Simulation summary

- La₂RhZn (space group P2₁/m, #11): r²SCAN shortest Rh–Zn distance 2.78 Å, shortest La–Rh distance 2.86 Å
- Zr₂TaMn (space group P4mm, #99): r²SCAN shortest Ta–Mn distance 2.61 Å, shortest Zr–Mn distance 2.79 Å, shortest Zr–Ta distance 3.05 Å